Computed values

When ZrO2:Y (Pca2₁, 6.25% cation-site substitution, 1.56% of O sites vacant for charge balance) ((001) thin film under +1% biaxial strain, one quasirandom Zr30Y2O63 supercell) is calculated with r2SCAN+rVV10, the effective CN of Y is 6.4, the mean bond length at Y sites is 2.269 Å, the effective CN of Zr is 6.6, the mean bond length at Zr sites is 2.150 Å, the effective CN of O is 3.4 and the mean bond length at O sites is 2.154 Å.